Computed values

Cs4TlPb2BiO6 (space group P2_1, #4) by HSE06 => formation energy from the elements -1.16 eV atom⁻¹
Co3BeSi4 (space group R-3m) by r2SCAN => G 95 GPa, elastic modulus 246 GPa